Ag3Cu4 (I4/mmm, tetragonal), -3% biaxial strain in the (001) plane, other dimensions held / EAM (force field) (remark: doubtful: it relaxed to a cell whose proportions differ from the given one's by over 8%) / energy relative to the unstrained cell 25.68 meV/atom / mean in-plane stress, positive in tension -10.81 GPa
CoNiSi2 (Pmc2_1, orthorhombic), +1% biaxial strain in the (001) plane / PET-OMat-S (machine-learned potential) / energy relative to the unstrained cell 1.884 meV/atom / mean in-plane stress, positive in tension 2.443 GPa
Ba3Cu6Ge2Si (C2/m, monoclinic), +2.25% biaxial strain in the (001) plane, other dimensions held / r2SCAN (remark: doubtful) / energy relative to the unstrained cell 12.81 meV/atom
Ca3SiO (Imma), -3% biaxial strain in the (010) plane / r2SCAN / energy relative to the unstrained cell 20.49 meV/atom / mean in-plane stress, positive in tension -5.432 GPa
C18H18Cl2N2O2 (P-1, triclinic), -1% biaxial strain in the (010) plane / rVV10 / energy relative to the unstrained cell 0.122 meV/atom / mean in-plane stress, positive in tension -0.201 GPa
Ir3Mo (P6_3/mmc, hexagonal), -1% biaxial strain in the (0001) plane / r2SCAN / energy relative to the unstrained cell 6.898 meV/atom / mean in-plane stress, positive in tension -7.730 GPa
Ge2RuSn3Y3 (P-62m, hexagonal), +1.5% uniaxial strain along [1-100], other dimensions held / PET-OMat-S (machine-learned potential) / energy relative to the unstrained cell 1.497 meV/atom / uniaxial stress, positive in tension 1.265 GPa
ordered inverse spinel O4TiZn2, +1.5% biaxial strain in the (001) plane / r2SCAN / energy relative to the unstrained cell 2.803 meV/atom / mean in-plane stress, positive in tension 2.791 GPa
Li4SiGeS6 (Cm), +3% biaxial strain in the (001) plane, other dimensions held / SOGGA / energy relative to the unstrained cell 8.505 meV/atom / mean in-plane stress, positive in tension 2.353 GPa
GaIn7S4Se4 (P3m1, trigonal), +3% biaxial strain in the (0001) plane, other dimensions held / rev-vdW-DF2 / energy relative to the unstrained cell 12.50 meV/atom / mean in-plane stress, positive in tension 2.316 GPa
Te4Zr5 (I4/m, tetragonal), -1.6% biaxial strain in the (001) plane / SevenNet-0 (machine-learned potential) / energy relative to the unstrained cell 3.450 meV/atom / mean in-plane stress, positive in tension -1.428 GPa
Ga4Al3P3Sb4 (R3m), +1.6% biaxial strain in the (0001) plane / SevenNet-0 (machine-learned potential) / energy relative to the unstrained cell 3.352 meV/atom / mean in-plane stress, positive in tension 1.287 GPa